| Compound | Symmetry | Case | measured | Functional | Remark | Result |
|---|---|---|---|---|---|---|
| orthorhombic In₂SeS | Pmn2₁ | (100) surface plane, 4.1-Å-thick slab | - | BLYP+D3 | - | electron affinity 4.1 eV |
| trigonal ZrNbCN | P3m1 | (112̄0) surface plane, 4.7-Å-thick slab | - | GGA-PBEsol | - | average nearest-neighbor distance ⟨dNN⟩ 2.064 angstrom; extent of the slab's atomic coordinates along the surface normal 3.094 angstrom; separation of the closest pair of atoms 2.005 angstrom |
| hexagonal TaNbC₂ | P6̄m2 | - | - | GGA-PBEsol | - | a-axis length 3.088 angstrom; lattice parameter c 5.308 angstrom; theoretical density 11.29 g/cm^3; average nearest-neighbor distance ⟨dNN⟩ 2.221 angstrom; mean bond length at the C site for 6-fold coordination 2.222 angstrom |
| trigonal Ga₃AlN₃As | P3m1 | substitutional oxygen on the nitrogen site (O_N) (site 3 of 3), substituted fraction x = 1/12 | - | GGA-PBE | - | density of states within about 0.4 eV of the Fermi energy 0.144 states/eV per atom |
| rhombohedral Ti₂Te₂P | R3̄m | 2D form, 1L | - | PBE+D3(BJ) | - | average nearest-neighbor distance ⟨dNN⟩ 2.577 angstrom; out-of-plane distance between the outermost atoms 6.304 angstrom; a-axis length 3.583 angstrom |
| NbMoS2Se2 | P-6m2 | In substituting for Nb, 1 in 4 | - | MACE-MPA-0 (machine-learned potential) | doubtful: it includes the strain energy of another functional's geometry | substitutional energy 3.6 eV |
| In2Ga3As5 | R3m | (11-20) surface, 6.2 Å film | - | GGA-PBEsol | - | electron affinity 4.7 eV |
| TaCr4NbC6 | Pmmm | - | - | PET-OMat-S (machine-learned potential) | doubtful: the cell and its end members may not have kept one structure | enthalpy of mixing ΔH_mix from the Pmmm end members Ta₅NbC₆ and Cr₅NbC₆ 39.75 meV per atom |
| orthorhombic HfZr₂TiN₄ | Pmm2 | neutral vacant nitrogen site (Va_N) (site 1 of 4), relative to the pure elements, supercell of 32 atoms | - | r²SCAN | - | formation energy 3.6 eV |
| BaRh2AsP | I4mm | (100) surface, 5.9 Å film | - | GGA-PBEsol | - | WF 3.9 eV |
| rhombohedral Cd₂SSe | R3m | (112̄0) surface plane, 8.4-Å-thick slab | - | rev-vdW-DF2 | doubtful: it includes the strain energy of another functional's geometry | surface energy γ 0.4 J/m^2 |
| monoclinic Si₅GeN₈ | Pm | neutral vacant nitrogen site (Va_N) (site 7 of 8), calculated in a cell of 42 atoms | - | DFT-LDA | doubtful: the moment doesn't fit the electron count, so bands are partly filled on this k-mesh | computed maximum bandgap in the neighbourhood of the Fermi energy 1.305 eV; computed E_gap (HOMO-LUMO) 0.000 eV |
| Sn2PtS6 | P-3m1 | Cl substituting for S (site 1 of 3), 1 in 24 | - | DFT-LDA | doubtful: it includes the strain energy of another functional's geometry | substitutional energy 0.6 eV |
| monoclinic AgPt₃Au₂ | C2 | - | - | GGA-PBEsol | - | computed bandgap 0.0 eV |
| orthorhombic perovskite MgGeO₃ | - | - | MgGeO3 (phase not stated): formation enthalpy = -1208.3 kJ/mol, or -2.5046 eV/atom (298 K) | WC | doubtful: it includes the strain energy of another functional's geometry | formation energy -2.1 eV atom⁻¹ |
| Mg2SSe | R3m | Cd substituting for Mg (next to 3 S and 1 Se), 1 in 14 | - | MACE-MPA-0 (machine-learned potential) | - | substitutional energy 1.4 eV |